How well do first-principles methods describe double perovskite Sm2MgTiO6?

Static dielectric constant. Calculations give 22.7 with r2SCAN+U. Measurements give 25 (ceramic, at 10 GHz).